Within LDA, trigonal KTlBiH (potassium thallium bismuth hydride) (#156) is found to have a B0 of 22 GPa.

NiCr2TiO6 (R3) was studied in PET-OMat-S (machine-learned potential), where its B0 equals 188 GPa.